{"formula": "CuAu-ordered AlGaAs2", "case": "Ni_i defect, ordered alloy", "xc": "DD-RSH-CAM", "remark": "this charge state isn't settled", "d_min(Ni–As), q = +2 [Å]": 2.49, "d_min(Ni–As), q = +1 [Å]": 2.37, "d_min(Ni–As), q = -1 [Å]": 2.42}